Formula, Space group, System, Method, Computed band gap [eV]
cadmium mercury telluride (CdHg2Te3), "P3m1, No. 156", "(11-20) face, 9.2 Å thick", DFT (PBEsol), 0.83